Simulation summary

r2SCAN run on Ta2Nb3VN6 [P3] finished: density = 9.668 g/cm3, nearest-neighbor distance averaged over all atoms = 2.068 Å, lattice parameter along the a axis = 5.177 Å, c lattice constant = 5.740 Å, mean nearest-neighbour (NN) distance of tantalum for a coordination number of 3 = 2.093 Å, mean nearest-neighbour (NN) distance of niobium for a coordination number of 3 = 2.106 Å
LDA run on Mg2ZnO3 [P-3m1], (10-10) surface, 10.3 Å film finished: ionization energy = 4.18 eV
r2SCAN run on Ca2Si3C [R32] finished: average DOS within approximately ±0.4 eV of the Fermi level = 0.247 states/eV per atom
LDA+U run on BiCuSeO [P4/nmm], (100) surface plane, 9.7 Å slab (remark: doubtful: it includes the strain energy of another functional's geometry) finished: specific surface energy = 0.90 J m⁻²
PET-OMAD-S+D3(BJ) (machine-learned potential) run on Al4AsP3 [P-43m] finished: atomic volume = 20.5 A^3/atom
r2SCAN run on VFe [Pm-3m], (110) surface plane, 8.0 Å slab (remark: doubtful: it includes the strain energy of another functional's geometry) finished: specific surface energy = 2.55 J m⁻²
MACE-MPA-0+D3(BJ) (machine-learned potential) run on In2AlGaO6 [R3] finished: θD from elastic constants = 512.1 K
vdW-DF-cx run on GeSiO4 [C2221], (110) surface, 15.2 Å film finished: conduction band minimum below the vacuum level = 4.18 eV
PBEsol run on half-Heusler LiMgP [F-43m], selenium dopant on a phosphorus site, site fraction 1/16 (remark: doubtful) finished: total spin magnetic moment of the cell = 0.103 μB, largest on-site spin moment = 0.001 μB
PBE run on rock-salt lead(II) selenide [Fm-3m] finished: lattice parameter along the a axis = 6.212 Å, density = 7.929 g/cm3, nearest-neighbor distance averaged over all atoms = 3.106 Å, mean nearest-neighbour (NN) distance of selenium for a coordination number of 6 = 3.106 Å [experimental value: a = 6.127 Å (NaCl type, 300 K), density = 8.15 g/cm³ (300 K)]
SCAN run on HfZrSeS5, 2D form finished: calculated energy band gap = 1.32 eV
AM05 run on Be2Ge2AsP3 [Pm] (remark: doubtful: it includes the strain energy of another functional's geometry) finished: E_mix (ref. BeGeAs2 and BeGeP2, both R3m) = 4.086 meV atom⁻¹
r2SCAN run on HfSn3Te6S2, 2D form (remark: doubtful) finished: E_mix (reference: HfSn3S8 and HfSn3Te8 sheets of the same type) = 5.018 meV atom⁻¹
PBE run on bcc iron [Im-3m], (110) surface plane, 10.0 Å slab finished: magnetic moment per atom = 2.38 μB/atom
PET-OMat-S (machine-learned potential) run on Co3Pt2Ni3 [Pmmm], Mn substituting for Co (next to 2 Co, 6 Ni and 4 Pt), 1 in 12 finished: energy of substitution = -0.54 eV
r2SCAN run on indium(III) antimonide, (110)-oriented film, approximately 9 Å thick, with P on the outermost Sb sites finished: conduction band minimum below the vacuum level = 4.41 eV
PBE+D3 run on Na2Ag3Cl5 [C2/m], (010) surface plane, 7.9 Å slab finished: calculated energy band gap = 2.20 eV
LDA run on boron nitride [P-6m2], 2D form, 1-layer finished: ionization energy = 6.12 eV
HSE06@PBE run on AlTaO4 [P2/c] finished: calculated lowest direct bandgap = 5.768 eV
r2SCAN run on GaAl7As8 [P-4m2], Mg substituting for Al (site 3 of 3), 1 in 14 finished: lattice parameter along the a axis = 8.057 Å, c lattice constant = 5.690 Å, average of the 4 shortest interatomic distances from the doping site = 2.564 Å, volume change per atom = 0.967 %
PBE run on MgZn2O3 [Immm], (001) surface plane, 9.0 Å slab finished: conduction band minimum below the vacuum level = 4.72 eV
AM05 run on TiSi [Cmmm], (010) surface, 12.7 Å film finished: calculated energy band gap = 0.00 eV [experimental value: bulk TiSi (Pnma): band gap = 0 eV (metallic, no gap)]
PBEsol run on CsRbSnI6 [F-43m] (remark: doubtful: the cell and its end members may not have kept one structure) finished: E_mix (ref. Cs2SnI6 and Rb2SnI6, both Fm-3m) = 0.191 meV atom⁻¹
PBE run on Pb3GeSe4, sheet (remark: doubtful) finished: ionization energy = 4.31 eV